DFT results

## ordered Hf0.75Zr0.25S2 (space group C2/m), +3% biaxial strain in the (100) plane, other dimensions held
PBE+D3(BJ) results
remark: doubtful
energy relative to the unstrained cell: 19.19 meV/atom

## CuAu-ordered CuInSe2, +3% uniaxial strain along [001]
PET-OMat-S (machine-learned potential) results
energy relative to the unstrained cell: 2.525 meV/atom
uniaxial stress, positive in tension: 1.094 GPa

## GeSi2N4 (space group Imma), +0.8% biaxial strain in the (001) plane
PBE results
energy relative to the unstrained cell: 1.778 meV/atom
mean in-plane stress, positive in tension: 3.880 GPa

## MnFeCo2Ni4 (space group Pmm2), +4.5% shear strain between [010] and [001]
MEAM (force field) results
energy relative to the unstrained cell: 6.516 meV/atom
shear stress: 4.128 GPa

## anti-Ruddlesden-Popper Sr4P2O (space group I4/mmm), +4.5% biaxial strain in the (001) plane
PBE results
remark: doubtful
energy relative to the unstrained cell: 32.97 meV/atom

## CdMg2ZnO4 (space group Amm2), +1.2% biaxial strain in the (001) plane
PET-OMAD-S (machine-learned potential) results
energy relative to the unstrained cell: 1.943 meV/atom
mean in-plane stress, positive in tension: 1.942 GPa

## TaVN2 (space group P-6m2), -1% biaxial strain in the (0001) plane
PET-OMAD-S (machine-learned potential) results
energy relative to the unstrained cell: 4.195 meV/atom
mean in-plane stress, positive in tension: -7.062 GPa

## ordered Ga0.5Al0.5As0.5Sb0.5 (space group Pmm2), -1% biaxial strain in the (001) plane
PBE results
energy relative to the unstrained cell: 1.603 meV/atom
mean in-plane stress, positive in tension: -0.930 GPa

## paraelectric LiNbO3, -3% biaxial strain in the (0001) plane
PBEsol results
energy relative to the unstrained cell: 18.04 meV/atom
mean in-plane stress, positive in tension: -9.551 GPa

## ordered AlAs0.8Sb0.2 (space group R3m), -0.8% uniaxial strain along [0001]
PET-OMat-S (machine-learned potential) results
energy relative to the unstrained cell: 0.561 meV/atom
uniaxial stress, positive in tension: -0.923 GPa

## ordered W0.5Mo0.5N (space group P3m1), +3% biaxial strain in the (0001) plane, other dimensions held
PET-OMat-S (machine-learned potential) results
energy relative to the unstrained cell: 45.02 meV/atom
mean in-plane stress, positive in tension: 21.69 GPa

## cubic ZnS, +2.4% uniaxial strain along [111], other dimensions held
PBEsol results
energy relative to the unstrained cell: 4.477 meV/atom
uniaxial stress, positive in tension: 3.323 GPa

## h-BN (space group P63/mmc), +2% uniaxial strain along [0001]
optB88-vdW results
energy relative to the unstrained cell: 0.581 meV/atom
uniaxial stress, positive in tension: 0.898 GPa

## K2NiF4-type Ca2SiO4 (space group I4/mmm), +2% biaxial strain in the (110) plane, other dimensions held
r²SCAN results
energy relative to the unstrained cell: 10.33 meV/atom
mean in-plane stress, positive in tension: 7.870 GPa

## GeSi7 (space group R3), -4.5% biaxial strain in the (0001) plane
PET-OMat-S (machine-learned potential) results
energy relative to the unstrained cell: 39.90 meV/atom
mean in-plane stress, positive in tension: -7.657 GPa

## ScCd4 (space group I4/m), -2% uniaxial strain along [001]
PBE results
remark: doubtful: it includes the strain energy of another functional's geometry
energy relative to the unstrained cell: 5.338 meV/atom